First-principles data

With B2GP-PLYP-D3(BJ)//ωB97X-D3(BJ), we obtain for gaseous LuCl (name: lutetium monochloride) (remark: not checked against measurements) an ionisation energy (vertical) of 7.07 eV and an IP_ad of 7.03 eV.
Calculations on the ligand transfer O* + NbF5 → O-NbF4* + F*, which hands F to a top Mo atom (originally bonded to 6 O) on clean (010)-oriented α-MoO3 slab (1.29 nm² cell) with transition-state theory on RPBE//r²SCAN+rVV10 (remark: not checked against measurements; a higher saddle may lie on the way; a lower path may exist; the slab may be too thin) yield a lg(r/s⁻¹) per free surface site at 150 °C, starting from the gas at a pressure of 1 Torr of -21.3, a lg(r/s⁻¹) per free surface site at 250 °C, starting from the gas at a pressure of 1 Torr of -17.2 and a lg(r/s⁻¹) per free surface site at 350 °C, starting from the gas at a pressure of 1 Torr of -14.4.
With LAK on r²SCAN geometries, we obtain for an In atom (neighbours O at 2.10, 2.27, 2.35 and 2.48 Å; nearest metal Zn at 3.13 Å; 1.5 Å from the defect) with the most spin in its sphere at an O vacancy (charge +1; the missing O was bonded to 1 In, 1 Ga and 1 Zn; nearest metals In at 1.5 Å, Zn at 2.1 Å, Zn at 2.8 Å, Ga at 3.2 Å and Ga at 3.4 Å) in amorphous oxide with a metal composition of In:Ga:Zn = 4:2:3 (remark: not checked against measurements; a learned potential made the glass; the isotropic part lacks core polarization; this form is never the stable one in HSE06) a ¹¹⁵In isotropic hyperfine coupling constant of 5639 MHz, a ¹¹⁵In hyperfine coupling tensor principal component (smallest in magnitude) of 5564 MHz, a ¹¹⁵In hyperfine interaction along the principal axis of second-strongest coupling of 5566 MHz and a principal value of A(¹¹⁵In) with the largest magnitude of 5787 MHz.
Calculations on MgO [Fm-3m, no. 225] (in shear on (111) along [11-2], other stresses relaxed) with DFT-r2SCAN (remark: past the first instability in r2SCAN) yield a true (Cauchy) shear stress when sheared by 21% of 23.5 GPa, a true (Cauchy) shear stress when sheared by 24.5% of 25.8 GPa, a true (Cauchy) shear stress when sheared by 28% of 27.7 GPa, a true (Cauchy) shear stress when sheared by 31.5% of 28.9 GPa, a true (Cauchy) shear stress when sheared by 35% of 29.8 GPa and a true (Cauchy) shear stress when sheared by 38.5% of 30.1 GPa.